First-principles data

[r2SCAN meta-GGA] NbTe (P63/mmc), +2% biaxial strain in the (11-20) plane, other dimensions held: density of states within about 0.2 eV of the Fermi level = 0.494 states/eV per atom, mean Fermi velocity = 3.719 10⁵ m/s, energy relative to the unstrained cell = 14.10 meV/atom, mean in-plane stress, positive in tension = 4.755 GPa
[revTPSS] B4NPSb2 (R3m, #160): density of states within about 0.2 eV of the Fermi level = 0.069 states/eV per atom
[DFT (PBEsol)] Co3AgCu4 (Pmm2, #25), lattice fixed to that of Pt3AgCu4: density of states within about 0.2 eV of the Fermi level = 0.893 states/eV per atom, spin polarisation near the Fermi level = -60.55 %, largest spin moment on one atom = 1.779 μB
[r²SCAN+rVV10] CoGeOS (P4/nmm): density of states within about 0.2 eV of the Fermi level = 0.458 states/eV per atom
[HSE06 hybrid DFT] Ge2Sn3C3 (Pm, #6), +1.5% strain applied along the [100] axis: density of states within about 0.2 eV of the Fermi level = 0.024 states/eV per atom
[HSE06 hybrid DFT] FePd5 (P4/mmm, #123): density of states within about 0.2 eV of the Fermi level = 0.536 states/eV per atom, spin polarisation near the Fermi level = -66.15 %, largest spin moment on one atom = 3.527 μB
[HSE06 hybrid DFT] Ba4Pt (Pm-3m, #221): density of states within about 0.2 eV of the Fermi level = 0.754 states/eV per atom
[r²SCAN+rVV10] PtPd3Ge4 (Pm, #6), shear strain of +3.38% between the [100] and [010] directions: density of states within about 0.2 eV of the Fermi level = 0.253 states/eV per atom
[HSE06 hybrid DFT] GdFeGe2 (Cmcm) (remark: doubtful: it relaxed to a cell whose proportions differ from the given one's by over 8%): density of states within about 0.2 eV of the Fermi level = 0.172 states/eV per atom, spin polarisation near the Fermi level = 7.62 %, largest spin moment on one atom = 7.161 μB
[DFT-LDA] BaCo2Si (P63/mmc), -2.4% biaxial strain in the (0001) plane: density of states within about 0.2 eV of the Fermi level = 1.144 states/eV per atom, largest spin moment on one atom = 0.000 μB
[MS2] TiNb9 (P4/mmm, #123): density of states within about 0.2 eV of the Fermi level = 1.637 states/eV per atom
[HISS] ScRhSnAl4 (P4/mmm), -0.5% biaxial strain in the (100) plane: density of states within about 0.2 eV of the Fermi level = 0.232 states/eV per atom, energy relative to the unstrained cell = 0.647 meV/atom, mean in-plane stress, positive in tension = -1.210 GPa
[WC] Ti3V2Hf3 (Immm, #71): density of states within about 0.2 eV of the Fermi level = 1.895 states/eV per atom
[r2SCAN meta-GGA] Pt2Si3 (P63/mmc, #194), at 8 GPa: density of states within about 0.2 eV of the Fermi level = 0.234 states/eV per atom
[SCAN+rVV10] Zr2Ni3Cu3 (R32, #155): density of states within about 0.2 eV of the Fermi level = 0.419 states/eV per atom
[r²SCAN-L] Pt4Au3 (R3, #146): density of states within about 0.2 eV of the Fermi level = 0.880 states/eV per atom